Simulation summary

We ran r²SCAN+rVV10 on the reaction Ca-O + H2 → Ca-H + H-O of one molecule with one Ca-O bond in a-CaMgSi2O6 (at one 2.45 Å bond picked for a low product, with the attacked Ca bonded to 5 O, and the leaving O to 1 Si, 1 Mg and 1 Ca at angles of 98° and 137° to the bond, in the product) (remark: a learned potential made the glass; other bonds change too) and found that its net Bader charge of the calcium atom under attack is 1.62 e, its Bader charge of the leaving oxygen is -1.53 e, its Bader charge of the molecule-derived attacking H is -0.74 e and its Bader charge of the transferred hydrogen is 0.68 e.